Computed values

We ran HSE on ZnNi8Ir2 (C2/m) and found that its near-Fermi-level density of states (DOS, window half-width ≈ 0.4 eV) is 0.738 states/eV per atom.
We ran MACE-MPA-0 (machine-learned potential) on a (001)-oriented Rh5Cr2 surface (C2/c) (6.7 Å thick film) and found that its specific surface energy is 2.38 J/m².
When a (110)-oriented Cu4BaP2 surface (C2/m) (11.4 Å thick film) is calculated with HSE, the calculated energy band gap is 0.00 eV.
When a Cl-for-I substitution (ClI) in PbThI6 (P-31c) (1 out of 24) is calculated with r2SCAN+rVV10+SOC (remark: doubtful: it includes the strain energy of another functional's geometry), the ΔE_sub is -0.83 eV.